Computed values

compound; space group; system; functional; result
SiTe4Zn2; I-4, No. 82; temperature: 300; Boltzmann equation in r²SCAN+rVV10; "average κL at 300 K (BTE, r2SCAN) 5.41 W/(m K); lattice contribution to the thermal conductivity along the least conducting axis at 300 K, calculated by solving the BTE with the r²SCAN functional 4.07 W/(m K); max-to-min anisotropy ratio of the phonon thermal conductivity at 300 K from r²SCAN BTE calculations 1.49; mean fractional phonon linewidth ⟨Γ/ω⟩ at T = 300 K from vdW-corrected r²SCAN 0.8 %"
Nb8Tc; I4/mmm, No. 139; (301) face; r²SCAN; surface energy γ 2.36 J/m²
Al2B2BaO7; R32, No. 155; -; r²SCAN0; low-frequency dielectric constant 5.6
HgTe2O2F10; C2/c; -; HSE; calculated smallest valence-to-conduction band separation at the same k-point 4.29 eV